DFT results

At the HSE06 ΔSCF on r2SCAN geometries level, the (Ga_Hf–V_O) defect complex in monoclinic HfZrO4 (Pc) (polar orthorhombic phase, Hf and Zr in alternate (001) planes, charge +1, on the O site with 2 Hf at 2.04 to 2.14 Å and 1 Zr at 2.17 Å, atom: O with 1 Ga at 1.96 Å, 2 Zr at 2.20 to 2.33 Å and 1 Hf at 2.44 Å, 2.0 Å from the defect) (remark: such values missed their lab check) shows an oxygen 1s core-electron binding energy minus its value at the same site in the defect-free lattice of 0.21 eV and a ΔEB(O 1s) relative to the perfect-crystal O site average of 0.45 eV. According to r2SCAN ΔSCF on HSE06 geometries, an O atom (bonded to 2 Si at 1.63 Å with an angle of 130°; 3.1 Å from the defect's centre; 2.9 Å into the amorphous SiO2 from the interface) at a Si dangling bond (backed by three Si, a model of the Pb1 centre) with added NH2 (charge 0; 0.6 Å into the amorphous SiO2 from the interface) in a stack of SiO2-on-silicon system with (001) substrate orientation (remark: atoms' shifts narrowly missed their lab check; one small model of the interface) has an O 1s core-electron binding energy shift (ΔCEBE), zeroed at the interior average of the amorphous SiO2 film without the defect of -0.11 eV. According to r2SCAN ΔSCF, the (F_O–V_In) defect complex in bixbyite In2O3 (charge -2, on the In site with 6 O at 2.18 Å, atom: O with 3 In at 2.04 to 2.13 Å, 2.4 Å from the defect) (remark: such values missed their lab check) has an O 1s XPS chemical shift relative to the defect-free host of -1.53 eV, an initial-state contribution to the O 1s core-level shift relative to the perfect crystal of -1.63 eV and a final-state term of the O 1s CLS (referenced to the defect-free bulk) of 0.10 eV. According to LAK ΔSCF on r2SCAN geometries, an O atom (neighbours Ga at 1.82 Å (which has 4 O), In at 2.14 Å (4 O), In at 2.19 Å (6 O); 2.94 Å from the defect) at an O vacancy holding two H (charge 0; as two H on metals; the missing O was bonded to 2 In and 2 Zn; nearest metals In at 2.0 Å, Zn at 2.2 Å, In at 2.3 Å, Zn at 2.5 Å and Zn at 3.5 Å) in amorphous InGaZnO4 of low density (5.53 g/cm³) (remark: not checked against measurements; a learned potential made the glass) has an O 1s core-level binding energy shift relative to the O average in the defect-free film of -0.33 eV.